Simulation summary

1. Mg2Ni3O8 (C2/m): r2SCAN+U shifted to the HSE06 gap n(589 nm) for E ⊥ bc 2.76, refractive index n along [010] at λ = 589 nm 2.98, refractive index for 589 nm light polarised parallel to the c-axis 3.02